DFT results

We ran DD-RSH-CAM with spin-orbit coupling on F$_{2}$GaH$_{2}$N in Imm2 and found that its computed DD-RSH-CAM minimum direct gap minus fundamental gap is 0.09 eV.
When GaGeO$_{5}$Y in Pbam is calculated with DD-RSH-CAM with spin-orbit coupling, the computed DD-RSH-CAM minimum direct gap minus fundamental gap is 0.04 eV.
When cristobalite-type BPO4 in I-4 is calculated with DD-RSH-CAM, the computed DD-RSH-CAM minimum direct gap minus fundamental gap is 0.26 eV.
When CsH$_{4}$O$_{4}$Sb in C2 is calculated with DD-RSH-CAM with spin-orbit coupling, the computed DD-RSH-CAM minimum direct gap minus fundamental gap is 0.41 eV.